With transition-state theory on r2SCAN+rVV10, we obtain for one He atom in amorphous phase of InGaZnO₄ (at the limiting constriction of one cell, ringed by 3 Ga, 2 In, 1 Zn and 6 O atoms, centre 1.22 Å from the nearest atom of the unperturbed matrix, nearest contact He–O at 2.02 Å) (remark: not checked against measurements; a learned potential made the glass; bonds of the glass change; uncertain by an order of magnitude or more; a real film may be far more permeable) a log10 of the permeability in mol/(m s Pa) (that cell's, dilute gas, 25 °C) of -39.3, a log10 of the permeability in mol/(m s Pa) (that cell's, dilute gas, 200 °C) of -29.7 and a log10 of the permeability in mol/(m s Pa) (that cell's, dilute gas, 400 °C) of -24.9. With r2SCAN on HSE06 geometries, we obtain for the C_O–C_O pair in α-quartz SiO₂ (charge -1, spin 1/2, about C1 symmetry, nucleus: O with 2 Si at 1.60 to 1.64 Å, 2.86 Å from the atom with the most spin) a quadrupole coupling eQVzz/h of ¹⁷O of -4.88 MHz and a net spin on the atom (in its Voronoi cell) of 0.014 electrons. With r2SCAN+rVV10, we obtain for single K atom on freestanding 1T-SnS₂ monolayer with two S vacancies at nearest sites on opposite faces (adsorption configuration, supercell of 46 atoms excluding the adatom) a highest filled level relative to the vacuum (on the atom's side) of -4.84 eV and a lowest empty level relative to the vacuum (on the atom's side) of -4.41 eV. Calculations on substitutional O on the N site at the (111) intrinsic stacking fault in GaN [F4̄3m] (defect charge of +1) with PBEsol on r2SCAN geometries (remark: not checked against measurements) yield a segregation energy (on the site nearest the fault plane, negative if bound, from the side of the polar fault on which the guest's energy is lower) of 0.100 eV and a segregation energy (on the lowest site near the fault, negative if bound, from the side of the polar fault on which the guest's energy is lower) of 0.002 eV.